WZrMo$_2$Se$_8$ (space group Pmm2, #25) was studied in GFN1-xTB (tight binding) (remark: doubtful: it relaxed to a cell whose proportions differ from the given one's by over 8%), where its density of states within about 0.4 eV of the Fermi level equals 0.373 states/eV per atom, its shear modulus (Hill average) equals 18.71 GPa, its Young's modulus (Hill average) equals 49.31 GPa, its highest zone-centre vibration of the computed cell equals 281.1 cm⁻¹ and its energy of mixing from WMo3Se8 and WZr3Se8 in the Pmm2 structure equals 4.744 meV/atom.

Within LDA, a neutral tungsten vacancy (V$_{W}$) in NbWS$_2$Se$_2$ (space group P$\bar{6}$m2, #187) (24 atoms per supercell) is found to have a density of states within about 0.4 eV of the Fermi level of 0.689 states/eV per atom.

Within PBE, neutral lead on the silver site (Pb$_{Ag}$) (3-fold site) in Ag$_5$Pb$_2$O$_6$ (space group P$\bar{3}$1m, #162) (26 atoms per supercell) is found to have a density of states within about 0.4 eV of the Fermi level of 0.168 states/eV per atom.

Within r2SCAN, aluminum incorporated on the germanium sublattice (Al$_{Ge}$) in Heusler LiPd$_2$Ge (space group Fm$\bar{3}$m, #225) (x_Al = 25%) is found to have a density of states within about 0.4 eV of the Fermi level of 0.427 states/eV per atom.

Within LDA, nickel incorporated on the cobalt sublattice (Ni$_{Co}$) in Co$_2$Pd (space group P$\bar{3}$m1, #164) (substitution level 1/18) is found to have a density of states within about 0.4 eV of the Fermi level of 1.072 states/eV per atom, a spin polarisation near the Fermi level of -46.34 %, a net spin moment of the cell of 31.1 μB and a largest spin moment on one atom of 1.683 μB.

NbReSi (space group P$\bar{6}$2m, #189) was studied in PW91, where its density of states within about 0.4 eV of the Fermi level equals 0.574 states/eV per atom.

Within r2SCAN+rVV10, Zn substituting for In in AlIn (space group P4/mmm) (1 in 16) is found to have a density of states within about 0.4 eV of the Fermi level of 0.407 states/eV per atom.

Within PBEsol, a neutral niobium vacancy (V$_{Nb}$) in Nb$_2$CN (space group R$\bar{3}$m, #166) (28 atoms per supercell) is found to have a density of states within about 0.4 eV of the Fermi level of 0.338 states/eV per atom.

Within LDA, TiMoS$_3$Se (space group P3m1, #156) (remark: doubtful) is found to have a density of states within about 0.4 eV of the Fermi level of 0.279 states/eV per atom.

antiperovskite Mn$_3$GaC was studied in PBE (remark: doubtful: the k-mesh, or the interpolation on it, may be too coarse), where its density of states within about 0.4 eV of the Fermi level equals 0.865 states/eV per atom and its spin polarisation near the Fermi level equals -31.48 %.

Within LDA, carbon incorporated on the nitrogen sublattice (C$_{N}$) (site 2 of 6) in HfZrN$_2$ (space group Pm, #6) (x_C = 16.7%) is found to have a density of states within about 0.4 eV of the Fermi level of 0.292 states/eV per atom.

Within r2SCAN+rVV10, half-Heusler MgAuSn is found to have a density of states within about 0.4 eV of the Fermi level of 0.310 states/eV per atom.

Within PBE, TiWAl$_6$ (space group P4/mmm, #123) is found to have a density of states within about 0.4 eV of the Fermi level of 0.348 states/eV per atom.

IrWO$_5$ (space group Amm2, #38) was studied in PBEsol, where its density of states within about 0.4 eV of the Fermi level equals 0.269 states/eV per atom.

TaWO4 (space group Cmmm) was studied in r2SCAN (remark: doubtful: the cell's symmetry or starting geometry may have kept it from a lower structure), where its density of states within about 0.4 eV of the Fermi level equals 0.409 states/eV per atom.

YNbB$_4$ (space group Pmmm, #47) was studied in PBEsol, where its density of states within about 0.4 eV of the Fermi level equals 0.144 states/eV per atom.